Calculated properties

At the MACE-MPA-0 (machine-learned potential) level, tetragonal Ni₆PtFe [P4/mmm] shows a V/N of 11.7 Å3/atom.